{"formula": "Ni", "sg": "Fm-3m", "case": "(111) surface, 8.0 Å film", "xc": "PBE", "electronic DOS in a window of about ±0.2 eV centered on the Fermi energy [states/eV per atom]": 1.642, "spin polarisation in the vicinity of the Fermi level [%]": -80.10, "maximum site-projected spin moment [μ_B]": 0.677}
{"formula": "α-calcium metal(110) surface", "case": "9.8 Å slab", "xc": "PBE", "electronic DOS in a window of about ±0.2 eV centered on the Fermi energy [states/eV per atom]": 1.380}
{"formula": "aluminium nitride(110) surface", "sg": "F-43m", "case": "4.6 Å slab", "xc": "PBEsol", "surface energy γ [J m-2]": 2.5}
{"formula": "chromium disilicide", "sg": "P6422", "xc": "r²SCAN", "length of lattice vector a [Å]": 4.367, "c [Å]": 6.315, "observed": "a = 4.431 Å (C40 type, 298 K)"}
{"formula": "AgAl(10-11) surface", "sg": "R-3m", "case": "5.1 Å slab", "xc": "r²SCAN", "work function Φ [eV]": 4.3}
{"formula": "Ta2AsP(11-20) surface", "sg": "P-6m2", "case": "8.3 Å slab", "xc": "r²SCAN", "electronic DOS in a window of about ±0.2 eV centered on the Fermi energy [states/eV per atom]": 0.350}
{"formula": "Li4Cl3Br(010) surface", "sg": "C2/m", "case": "5.5 Å slab", "xc": "PBEsol", "avg. NN distance rNN [Å]": 2.468, "film thickness measured between the outermost atomic centers [Å]": 3.896, "shortest interatomic distance d_min [Å]": 2.394}
{"formula": "Mo6C5(110) surface", "sg": "C2/m", "case": "4.4 Å slab", "xc": "PBE", "surface energy γ [J m-2]": 2.2}
{"formula": "In2CO(11-20) surface", "sg": "R3m", "case": "3.7 Å slab", "xc": "r²SCAN", "ionization potential [eV]": 5.2}
{"formula": "ZrTiO4", "sg": "C2/m", "case": "(100) surface, 10.3 Å film", "xc": "PBEsol", "CBM depth below vacuum [eV]": 4.1}
{"formula": "La3InC", "sg": "Pm-3m", "case": "S_C center, dopant: S, 12.5%", "xc": "PBEsol", "electronic DOS in a window of about ±0.4 eV centered on the Fermi energy [states/eV per atom]": 0.722}
{"formula": "dilithium cuprate(010) surface", "sg": "Immm", "case": "7.2 Å slab", "xc": "CHGNet 0.3.0 (machine-learned potential)", "surface energy γ [J m-2]": 0.5}
{"formula": "Li2TaSbO6(11-20) surface", "sg": "R-3", "case": "10.4 Å slab", "xc": "HSE06@PBE", "ionization potential [eV]": 8.4}
{"formula": "Cs3RbBr2I2", "sg": "R-3m", "case": "V_I^{×} center, supercell of 32 atoms", "xc": "LDA", "remark": "doubtful: the moment doesn't fit the electron count, so bands are partly filled on this k-mesh", "cell spin magnetic moment [μ_B]": 0.552, "maximum site-projected spin moment [μ_B]": 0.067}
{"formula": "Ge3Hf3N8", "sg": "C2", "xc": "PET-MAD-S 1.6+D3(BJ) (machine-learned potential)", "mean atomic volume [Å3/atom]": 12}
{"formula": "Ge3Sn3N8", "sg": "R-3m", "xc": "HSE06", "theoretical largest energy gap near the Fermi level [eV]": 1.765, "theoretical occupied-unoccupied gap [eV]": 1.765}
{"formula": "PbHfS3(010) surface", "sg": "Pnma", "case": "5.7 Å slab", "xc": "SevenNet-0 (machine-learned potential)", "surface energy γ [J m-2]": 0.5}
{"formula": "Ga4N3P", "sg": "P3m1", "case": "Sn_P center, 1 out of 4", "xc": "PBEsol", "electronic DOS in a window of about ±0.4 eV centered on the Fermi energy [states/eV per atom]": 0.129}
{"formula": "Ge6Si", "sg": "P-1", "xc": "PBE", "length of lattice vector a [Å]": 4.044, "unit-cell edge length b [Å]": 9.014, "c [Å]": 9.886}
{"formula": "In3GaO6", "sg": "R3", "case": "Sn_In center (site 1 of 3), 1 out of 12", "xc": "PBEsol", "length of lattice vector a [Å]": 5.409, "c [Å]": 14.26, "average bond length at the dopant site (6 nearest neighbors) [Å]": 2.125, "atomic volume change ΔΩ/Ω0 [%]": 0.815}
{"formula": "TaNbAsP(100) surface", "sg": "Imm2", "case": "6.7 Å slab", "xc": "PBEsol", "work function Φ [eV]": 4.8}
{"formula": "InGaAlAs3", "case": "slab cut parallel to the (11-20) plane, thickness: approx. 8 Å, indexing: ordered cell, substitution: Sb for outermost As", "xc": "r2SCAN+D4", "ionization potential [eV]": 5.2}
{"formula": "In5P3As2(100) surface", "sg": "I-4m2", "case": "8.4 Å slab", "xc": "PBEsol", "CBM depth below vacuum [eV]": 4.0}
{"formula": "CdZn2O3", "sg": "P63mc", "case": "V_Cd^{×} center, supercell of 36 atoms", "xc": "PBEsol", "remark": "doubtful: the moment doesn't fit the electron count, so bands are partly filled on this k-mesh", "theoretical occupied-unoccupied gap [eV]": 0.000}